Computed values

| Crystal | Case | Functional | Remark | Result |
|---|---|---|---|---|
| perovskite SrTiO3 with 4 Sr replaced by Ca in a supercell of 8 formula units | one quasi-random cell, (001) film at -3% biaxial strain, space group P42mc, pseudocubic axes a ≤ b, single domain at 0 K and fixed strain | PBEsol | the same calculation in r2SCAN+rVV10 missed its lab check; the perovskite cell's tilts and polarity may come from its cation order; for one orientation of the dopants; the cell is polar, so this may be a frozen ferroelectric's response; omits the quantum motion that keeps real SrTiO3 non-polar | average total (electronic + ionic) dielectric constant 44.3; static dielectric constant εs normal to the film plane 27.2; εa(0) 52.9; b-axis static dielectric constant 52.9; static dielectric tensor component εcc 27.2 |
| polar orthorhombic ZrO2 with both Sn substitution (3.12% of cation sites) and uncompensated O-site vacancies (1.56% of O sites) | zero external stress, random alloy modelled by one Zr31SnO63 SQS | HSE06 | not checked against measurements | mean static k value at fixed strain 25.4; direction-averaged optical permittivity 4.77; long-axis (a) static dielectric constant, strain-clamped 21.6; static dielectric tensor component ε22 at constant strain 26.9; static dielectric constant along the polar c axis at fixed strain 27.6 |